{"compound": "[Ti(OH)(H2O)5]³⁺(aq)", "system": "octahedral, spin multiplicity 1", "method": "ωB97M-V/SMD//B3LYP-D4 with no outer waters", "IAO-derived charge on the titanium atom [e]": 1.60, "IAO charge per coordinated H2O (avg.) [e]": 0.29, "IAO partial charge of the OH ligand [e]": -0.03, "IAO charge on the most positive H [e]": 0.470}
{"compound": "TiO(C2H5NO2)(H2O)4²⁺ (aq)", "system": "distorted octahedral, singlet, ligand bound by 1 carboxyl O, protonated at amine N; ligand, in any protonation state: glycinate", "method": "ωB97M-V/SMD//B3LYP-D4 with no outer waters", "IAO-derived charge on the titanium atom [e]": 1.42, "intrinsic atomic orbital charge on the glycinate ligand [e]": 0.38, "IAO atomic charge of the oxido ligand [e]": -0.57, "IAO charge per coordinated H2O (avg.) [e]": 0.19, "IAO charge on the most positive H [e]": 0.454}